Calculations on YFe<sub>2</sub>S<sub>6</sub> (space group P-31m) with DFT-r2SCAN yield a net spin moment of 0.49 Bohr magnetons per atom.

Calculations on Sr<sub>2</sub>ZrSnO<sub>6</sub> (space group Fm-3m) with DFT-HSE06 (remark: doubtful: it includes the strain energy of another functional's geometry) yield an enthalpy of formation of -2.83 eV per atom.

With r2SCAN+D3(BJ), we obtain for CO14 (space group R-3m) (remark: doubtful: two programs disagree under rVV10) a cell volume per atom of 12.4 Å3/atom.

With DFT-PBEsol, we obtain for Mg<sub>3</sub>Zn<sub>5</sub>S<sub>6</sub>Se<sub>2</sub> (space group P3m1) a calculated E<sub>gap</sub> of 1.60 eV.

Calculations on Zr<sub>5</sub>Mo (space group Cmmm) (at 16 GPa) with TASK yield a DOS within ~0.2 eV of E<sub>F</sub> of 1.031 states/eV per atom.

Calculations on Ag<sub>3</sub>Cd<sub>2</sub>SbO<sub>6</sub> (space group C2/m) with DFT-PBEsol yield a G<sub>VRH</sub> of 26.24 GPa, a VRH Young's modulus of 72.89 GPa, a Poisson's ratio (Hill) of 0.389, a polycrystalline longitudinal elastic wave velocity v<sub>l</sub> of 4.500 km s⁻¹, a transverse acoustic velocity v<sub>T</sub> in polycrystalline form of 1.918 km s⁻¹ and an elastic Debye temperature θ<sub>D</sub> of 262.5 K.

With DFT-r2SCAN, we obtain for Pb<sub>3</sub>CdS<sub>2</sub>Se<sub>2</sub> (space group R3m) a direction-averaged hole mass m<sub>h</sub> (harmonic mean) of 0.304 m0.

Calculations on ScAlPAs (space group I4<sub>1</sub>md) with DFT-PBEsol yield a cell volume per atom of 18.3 Å3/atom.